DFT results

r2SCAN+rVV10 gives a Si atom (bonded to O and 3 C) of intact adsorbed SiMe3(OEt) on adsorbate-free Ru(0001) (0.99 nm⁻² coverage) (remark: at best metastable, as a reacted form is lower) a r(Si-O) of 1.69 angstrom, a length of the shortest silicon–carbon bond of 1.85 angstrom, a maximum bond distance r_max(Si–C) of 1.87 angstrom and a vertical distance above the highest heavy atom of the adsorbate-free surface of 3.5 angstrom.